{"compound": "wurtzite AlN", "space_group": "P63mc", "system": "interstitial Ni, charge +1, 1 unpaired electron", "method": "HSE06", "smallest eigenvalue of the on-site force-constant matrix of Ni [eV/Å²]": 8.2, "intermediate principal value of the onsite force-constant tensor Φii of the nickel atom [eV/Å²]": 15.2, "Ni self-force constant along the stiffest principal axis [eV/Å²]": 18.9}